We ran LAK on C40 VSi2 (#180) (cell and coordinates from the r²SCAN meta-GGA) and found that its ⟨v_F⟩ is 2.98 ×10⁵ m/s.

When tetragonal barium aluminum germanide (BaAl2Ge2) (#139) (cell and coordinates from the r²SCAN meta-GGA) is calculated with r2SCAN + SOC, the ⟨v_F⟩ is 5.08 ×10⁵ m/s.

We ran HSE on rock-salt LuS (Fm-3m) (r2SCAN structure) and found that its ⟨v_F⟩ is 11.4 ×10⁵ m/s.

We ran HSE on tetragonal chromium boride (Cr2B) (#140) (cell and coordinates from the r²SCAN meta-GGA) (remark: the lattice has imaginary phonons at 295 K in one or more functionals) and found that its ⟨v_F⟩ is 4.64 ×10⁵ m/s.

We ran GGA-PBEsol on LaPd2As2 (I4/mmm) (r2SCAN structure) and found that its ⟨v_F⟩ is 6.28 ×10⁵ m/s.

We ran LAK on C15 SrAl2 (cell and coordinates from the r²SCAN meta-GGA) and found that its ⟨v_F⟩ is 7.88 ×10⁵ m/s.

We ran r²SCAN on orthorhombic nickel tin phosphide (Ni2SnP) (#62) (r2SCAN-optimized geometry with lattice parameters b < c < a) and found that its ⟨v_F⟩ is 6.40 ×10⁵ m/s.

When CaF2-type CoSi2 (cell and coordinates from the r²SCAN meta-GGA) is calculated with GGA-PBEsol, the ⟨v_F⟩ is 7.85 ×10⁵ m/s.

When L12 TiPt3 (#221) (cell and coordinates from the r²SCAN meta-GGA) is calculated with LAK, the ⟨v_F⟩ is 4.86 ×10⁵ m/s.

We ran GGA-PBEsol on tetragonal barium palladium phosphide (BaPd2P4) (#139) (cell and coordinates from the r²SCAN meta-GGA) and found that its ⟨v_F⟩ is 5.33 ×10⁵ m/s.

When C40 TaGe2 (cell and coordinates from the r²SCAN meta-GGA) is calculated with r²SCAN, the ⟨v_F⟩ is 5.24 ×10⁵ m/s.

When FeB-type HfSi (Pnma) (r2SCAN structure, axes b < c < a) is calculated with GGA-PBEsol, the ⟨v_F⟩ is 5.35 ×10⁵ m/s.

When monoclinic barium antimonide (BaSb2) (#11) (r2SCAN cell and atomic positions, with c > a > b) is calculated with GGA-PBEsol (remark: without dispersion, so weakly bound layers or chains may lie too far apart), the ⟨v_F⟩ is 4.07 ×10⁵ m/s.

When hexagonal intermetallic Mg3Ir (#185) (cell and coordinates from the r²SCAN meta-GGA) is calculated with r2SCAN + SOC, the ⟨v_F⟩ is 6.43 ×10⁵ m/s.

When thiospinel CuZr2S4 (cell and coordinates from the r²SCAN meta-GGA) is calculated with r²SCAN, the ⟨v_F⟩ is 4.59 ×10⁵ m/s.

When AlB2-type MgB2 (cell and coordinates from the r²SCAN meta-GGA) is calculated with r²SCAN, the ⟨v_F⟩ is 9.58 ×10⁵ m/s.